Simulation summary

When a Sc–Sc defect pair (Sc_Si–Sc_Si) in 4H-SiC (on the quasi-cubic site of Si and the quasi-cubic site of Si, net spin 1 μB at charge -1 and 0 μB at charge -2) is calculated with DD-r²SCAN (remark: the pair isn't bound at some charges), the ε(2-/1-) − Ev is 1.10 eV and the Ec − ε(2-/1-) is 2.40 eV. When the band of the O-H stretch of weakly hydrogen-bonded OH bonded to two Al and Mo (one mode per cell) at the reacting site before the step O-H* + (O)2MoF4* → (O)3MoF3* + HF (earlier: MoF6 binds at O-H and loses F as HF, then the grafted group loses F as HF to another O-H) on hydroxylated α-Al2O3(0001), with 15.3 bridging OH per nm² (1.4 nm² cell) is calculated with DFT-PBEsol (remark: not checked against measurements), the infrared intensity I⊥ (per cell, field perpendicular to the surface plane) is 1.1 km/mol. We ran r²SCAN+rVV10 on the reaction Si-Si + H2 → Si-H + H-Si of one molecule with one Si-Si bond in Si-rich hydrogenated amorphous silicon nitride (a-SiN:H, 13 at.% H, Si52N56H16 supercell) (at one 2.37 Å bond picked as typical, with the attacked Si bonded to 1 H, 2 N and 1 Si, and the leaving Si to 2 N and 2 Si at angles of 105°, 115° and 124° to the bond) (remark: barely checked against measurements; the glass is a bond-switching model; other bonds change too; probably about 0.2 eV too low, to judge by coupled cluster on molecules; the highest of 2 saddles; a higher saddle may lie on the way) and found that its transition-state energy relative to the gas-phase molecule and pristine glass is 2.25 eV and its barrier height from the molecule's lowest-energy configuration adjacent to the bond is 0.57 eV. We ran HISS on a P vacancy defect in GaP (net spin 1 μB at charge -2 and 0 μB at charge -3) (remark: one charge is never the lowest (negative U); the same atoms are lower as another defect; this method missed its lab check) and found that its ε(3-/2-) − Ev is 1.54 eV and its Ec − ε(3-/2-) is 1.00 eV. When a single V adatom on one-layer MoSe2 is calculated with transition-state theory on HSE06//r²SCAN+rVV10 with r²SCAN+rVV10's prefactor (remark: the same calculation in r2SCAN+rVV10 missed its lab check on barriers), the jump rate per path along the easiest diffusion direction at 25 °C is 3.3e+06 s⁻¹, the jump rate per path along the easiest diffusion direction at 100 °C is 6.5e+07 s⁻¹, the jump rate per path along the easiest diffusion direction at 250 °C is 1.9e+09 s⁻¹ and the jump rate per path along the easiest diffusion direction at 400 °C is 1.3e+10 s⁻¹. When an O atom (neighbours Ga at 1.86 Å (which has 5 O), Ga at 1.87 Å (4 O), Ga at 1.94 Å (4 O)) in non-crystalline Ga-Zn oxide of metal composition Ga:Zn = 2:1 (defect-free, quenched sample 3) is calculated with r²SCAN ΔSCF (remark: not checked against measurements; a learned potential made the glass), the O 1s core-level binding energy shift relative to the O average in the defect-free film is 0.44 eV. When interstitial N in AlN (net spin 2 μB at charge +1 and 1 μB at charge 0) is calculated with HISS, the configuration-coordinate difference ΔQ between the q = +1 and q = 0 equilibrium geometries is 2.02 amu^½ Å and the ΔR_max between charge states +1 and 0 is 0.36 Å. When a H–Se defect pair (H_i–Se_P) in InP (charge 0, atom: Se with 4 In at 2.68 to 3.13 Å, part of the defect) is calculated with PBEsol ΔSCF on r²SCAN geometries (remark: such values missed their lab check, which had only other elements; one k-point can split like atoms by about 0.3 eV), the Se 3d core-level shift with respect to Se_P in the +1 charge state is -0.49 eV. We ran ωB97M-V/SMD//B3LYP-D4 on the aqueous cleavage of the Si-O bond of Si(CH3)2(OH)-OSi(OH)3 (a cluster model of a low-k organosilicate) by HO2⁻ (keeping its O-O bond) (3 further explicit waters, etchant at 1 mol/L, associative path) (remark: this method missed its lab check) and found that its gas-phase ΔEel part of the activation Gibbs energy at 25 °C is 71.8 kJ mol⁻¹, its implicit solvation term in ΔG‡ (25 °C) is -1.4 kJ mol⁻¹, its zero-point energy contribution to the Gibbs free energy of activation at 25 °C is -6.0 kJ mol⁻¹, its ΔH‡_thermal (25 °C, excl. ZPE) is 2.1 kJ mol⁻¹ and its −TΔS contribution to ΔG‡ at 25 °C is -4.6 kJ mol⁻¹. We ran r²SCAN+rVV10 on the etch step (*N)2GeF2 + HF(g) → (*N)GeF3···*NH (HF adding across the Ge-N back bond; once the site has reacted with 1 HF; Ge in place of the reacting Si atom; the site also has a dative bond to *NH2) on β-Si3N4(0001) with 6.0 × 10^14 cm⁻² NH2 and 6.0 × 10^14 cm⁻² NH (1.50 nm² cell) (remark: not checked against measurements) and found that its adsorption energy E_ads prior to reaction, with negative values for exothermic adsorption is -0.91 eV, its reaction energy from the separated reactants to the product is -0.69 eV and its lowest reaction energy found among the sites, separated reactants to product is -0.82 eV. When the reaction Al(N(CH3)2)(hfac)* → Al(N(CH3)2)* + hfac* on Al/Cu-terminated θ-CuAl2(101) (hfac: hexafluoroacetylacetonate) is calculated with RPBE//rev-vdW-DF2 (remark: this method puts whole depositions too far uphill; the surface itself rearranges), the reaction energy with each species adsorbed separately is 1.44 eV. We ran DFT-HSE06 on an In–Ga defect pair (In_Sn–Ga_Sn) in cassiterite (SnO2) (charge -1, spin 1/2, about Cs symmetry, nucleus: Sn with 6 O at 2.04 to 2.07 Å, 4.78 Å from the atom with the most spin) (remark: the isotropic part lacks core polarization) and found that its tin-119 hyperfine tensor eigenvalue with the smallest absolute value is 13.3 MHz, its intermediate-magnitude principal value of the ¹¹⁹Sn hyperfine tensor is 13.3 MHz and its principal ¹¹⁹Sn hyperfine coupling constant of largest magnitude is 14.5 MHz. We ran HSE06 ΔSCF on r²SCAN geometries on a B–As defect pair (B_Ga–As_Ga) in GaAs (charge 0, atom: Ga with 4 As at 2.44 to 2.49 Å, 4.0 Å from the defect) (remark: such values missed their lab check, which had only other elements; one k-point can split like atoms by about 0.3 eV) and found that its Ga 2p binding energy shift with respect to the pristine bulk is 0.10 eV. We ran DFT-r2SCAN on the F-43m phase of AlAs with C-for-Al substitution at 6.25% of the Al positions (doping level 1.4×10²¹ cm⁻³) (periodic array of neutral dopants, at the undoped r2SCAN lattice, site symmetry -43m) (remark: not checked against measurements) and found that its average distance from C to its nearest neighbors is 2.176 Å, its displacement of the C atom from its ideal lattice site is 0.00 Å, its magnetic moment per impurity atom is 0.88 μB and its mean radius R1 of the replaced atom's first coordination shell in the dopant-free host is 2.459 Å. We ran RPBE ΔSCF on r²SCAN+rVV10 geometries on a surface Rh atom (bonded to H and 9 Rh; level with the adsorbate-free surface's top heavy atom; one of 6 alike) beside reacted SiH3(NEt2) (split into C4H10NSi (on Rh) and 3 × H (on Rh)) on clean (111) surface of rhodium (coverage 1.01 per nm²) (remark: its lab check passed, but had no case like this; other products may be lower) and found that its Rh 3d5/2 binding energy (referenced to the Fermi level, calibrated to one measured line) is 306.83 eV and its EB(Rh 3d5/2) − EB(substrate Rh 3d5/2) is -0.39 eV. We ran HSE06 on r²SCAN geometries on a Zn atom (bonded to 4 O; 3.98 Å from the defect) at an O vacancy (charge +2; the missing O was bonded to 4 Zn; nearest metals Zn at 2.1 Å, Zn at 2.4 Å, Zn at 2.6 Å, Zn at 3.0 Å and Ga at 3.2 Å) in non-crystalline Ga-Zn oxide of metal composition Ga:Zn = 1:5 (remark: such values missed their lab check; a learned potential made the glass; includes a lasting rearrangement of the glass) and found that its nuclear quadrupole coupling constant C_Q of ⁶⁷Zn is 17.1 MHz. We ran DFT-HSE06 on a Fe–F defect pair (Fe_Ga–F_N) in GaN (charge +2, spin 5/2, about Cs symmetry, nucleus: Ga with 4 N at 1.93 to 1.96 Å, 3.2 Å from the atom with the most spin, mean of 2 alike, the higher in isotropic coupling's size of 2 such) (remark: the isotropic part lacks core polarization) and found that its ⁶⁹Ga isotropic hyperfine coupling is 7.22 MHz and its b(⁶⁹Ga) (axial hf term, A∥ = a + 2b) is 1.33 MHz. We ran HSE06 on r²SCAN geometries on an O atom (bonded to 1 In, 1 Ga and 2 Zn; 3.56 Å from the defect) at interstitial H (charge -1; as a hydroxyl; nearest metals In at 2.7 Å, Zn at 2.7 Å, Zn at 2.7 Å, Ga at 2.9 Å and Zn at 3.0 Å) in amorphous In-Ga-Zn oxide (In:Ga:Zn = 2:1:2) (remark: such values missed their lab check; a learned potential made the glass; metals trap two of the electrons, and in HSE06 such forms are almost never as stable as charge +1; includes a lasting rearrangement of the glass; the sign means little, as η is near 1) and found that its ¹⁷O C_Q is -3.30 MHz. We ran r²SCAN+rVV10 on the reaction CH3* + H* → CH4(g) (recombinative desorption) at two bonded surface atoms (Ga-CH3 and Bi-H) on GaAs (110) surface, otherwise clean (1.35 nm² cell) (remark: not checked against measurements) and found that its ΔE to the non-interacting products (reaction energy) is -0.79 eV, its ΔE_rxn (adsorbed products, before desorption) is -0.96 eV and its energy required to desorb the gaseous product is 0.17 eV. We ran rev-vdW-DF2 on the reaction Ru(dmbd)(CO)3* + O* → Ru(CH3C(CH2)C(CH2)CH2)(CO)3* + OH* on Ru(10-15) precovered with 5.9 O per nm² (1.69 nm² cell, dmbd: 2,3-dimethylbutadiene) (remark: this method missed its lab check on clean surfaces' barriers; the search may have missed a lower arrangement of the layer; the clean surface was searched harder than the layer; it binds differently on the clean surface; the clean surface's cell may differ in width) and found that its transition-state energy relative to that on the clean surface, both referenced to the gas phase is 2.29 eV. We ran ωB97X-D3(BJ) on the gas-phase ligand exchange AlH(CH3)2 + SiH4 → AlH2(CH3) + SiH3CH3 and found that its entropy of reaction at 298 K and 1 bar is 3.4 J/(mol K) and its ΔZPE of reaction is 2.0 kJ mol⁻¹. When an O atom (bonded to 1 Ga and 2 Zn; 3.16 Å from the defect) at an O vacancy with one H 2.1 Å away (charge -1; as H on metal; the missing O was bonded to 1 Ga and 3 Zn; the metals nearest to the vacant site are Ga at 1.5 Å, Zn at 1.7 Å, Zn at 1.8 Å, Zn at 2.0 Å and Zn at 3.3 Å) in amorphous indium gallium zinc oxide with an atomic ratio of In:Ga:Zn = 1:1:2 is calculated with DFT-r2SCAN (remark: such values missed their lab check; a learned potential made the glass; it may ionize in a larger cell; metals trap two of the electrons, and in HSE06 such forms are almost never as stable as charge +1), the ¹⁷O C_Q is 5.60 MHz and the quadrupolar asymmetry parameter ηQ is 0.17. We ran r²SCAN with semicore states on an In atom (bonded to 5 O at 2.06 to 2.33 Å) in non-crystalline In-Zn oxide of metal composition In:Zn = 1:1 (defect-free, quenched sample 7) (remark: such values missed their lab check, which had only other elements; a learned potential made the glass; the sign means little, as η is near 1) and found that its quadrupole coupling constant C_Q of ¹¹⁵In is 180 MHz. We ran transition-state theory on PBEsol with r²SCAN+rVV10's prefactor on the Hf monomer at an A step (square microfacet) on Ag(111) (remark: the same calculation in r2SCAN+rVV10 missed its lab check on barriers; the adatom is metastable, as it's lower once it enters or rearranges the surface) and found that its hopping rate per path for step descent at 25 °C is 0.00072 s⁻¹, its hopping rate per path for step descent at 100 °C is 0.91 s⁻¹, its hopping rate per path for step descent at 250 °C is 3100 s⁻¹ and its hopping rate per path for step descent at 400 °C is 280000 s⁻¹. We ran rev-vdW-DF2 on H incorporated interstitially just under the mixed Co–Si termination of CoSi2(110) (the most weakly bound atom of an adsorbed layer of 9.9 H atoms/nm² (8 per cell), with the others left on the surface, most stable site 2.15 to 4.3 Å deep) and found that its height of the hydrogen atom over the uppermost atoms of the pristine surface is -3.09 Å, its H–Co nearest-neighbour distance is 1.47 Å, its distance between H and its nearest H neighbour in the adsorbed layer is 4.80 Å and its Bader charge on H is -0.24 e. When gaseous Mo(CH3O)F4 is calculated with ωB97M-V//ωB97X-D3(BJ), the 2S+1 (ground state) is 2. We ran B3LYP-D4/C-PCM on the fifth transition state in the aqueous cleavage of the Si-Si bond of SiF3-SiH3 (a cluster model of silicon) by NH2O⁻ (3 further explicit waters, etchant at 1 mol/L, associative path; at this point: Si-Si breaks) and found that its distance between the central Si and the leaving Si is 3.236 Å and its abs(ν_imag) is 103 cm-1. When a Ga atom (bonded to 4 O; to 5 O without the defect; 3.96 Å from the defect) at an O vacancy (charge +2; the missing O was bonded to 4 Zn; nearest metals Zn at 1.9 Å, Zn at 2.0 Å, Zn at 2.2 Å, Zn at 2.5 Å and Zn at 3.4 Å) in amorphous indium gallium zinc oxide with an atomic ratio of In:Ga:Zn = 1:1:4 is calculated with DFT-r2SCAN (remark: such values missed their lab check; a learned potential made the glass; includes a lasting rearrangement of the glass), the C_Q(⁷¹Ga) is -18.2 MHz and the quadrupolar asymmetry parameter ηQ is 0.63. When Ga-site Ag in CuAu-I ordered InGaAs2 (In and Ga in alternate (001) planes (the real alloy is mostly random), charge 0, atom: Ag with 4 As at 2.55 to 2.56 Å, part of the defect) is calculated with DFT-r2SCAN (remark: the ground state's spin is unsure), the ground-state partial charge on silver from Bader analysis is 0.11 e. When Sn on Zn's site next to a vacancy of Zn in wurtzite ZnO in P63mc (in its lowest form at each charge) is calculated with DFT-HSE06 (remark: not checked against measurements), the lowest principal elastic dipole moment at charge 0 (positive sign: defect expands the lattice) is 1.8 eV, the second-largest principal component of the elastic dipole tensor for charge state 0 (positive if the defect expands the lattice) is 9.6 eV and the largest eigenvalue of the defect force-dipole tensor at charge 0 (positive when the defect expands the lattice) is 10.4 eV. We ran DFT-HSE06 on V_N + O near the Si3N4/Si(001) interface (0.3 Å into the amorphous Si3N4 from interface 1) (remark: one site in one model; the defect moves or rebonds away from this site; includes a wider rearrangement of the stack; not checked against measurements) and found that its binding energy Eb referenced to an isolated O atom, positive for a bound state, with the defect charge unchanged at -1 is 7.06 eV. When Ta on Ni's site in amorphous Ni50Zr50 (mean over sites) is calculated with DFT-r2SCAN (remark: not checked against measurements; a learned potential made the glass; only 2 sites gave a value), the E_sub with μ_Ta and μ_Ni set to the bulk elements is 1.91 eV.